Task: estimate the r²SCAN result for the (10-11) surface plane of Sn4ZnCo2 (R-3m) (10.8 Å film).
Answer: work function 4.48 eV

Q: What does r²SCAN give for the (110) surface plane of RhMgSb (F-43m) (10.9 Å film)?
A: The work function is 4.21 eV.